When CaSiTeO₆ (P312, trigonal) is calculated with DFT (r2SCAN), the maximum thickness-shear electromechanical coupling coefficient k² is 0.7 %, the maximum e_31,f of a clamped film is 0.34 C/m2 and the maximum piezoelectric energy-harvesting figure of merit (FOM) is 1.3 GPa.

We ran DFT (r2SCAN) on Cs2Mo3O9(TeO3) (P63) and found that its maximum thickness-shear electromechanical coupling coefficient k² is 14.6 %, its maximum e_31,f of a clamped film is 0.57 C/m2 and its maximum piezoelectric energy-harvesting figure of merit (FOM) is 3.3 GPa.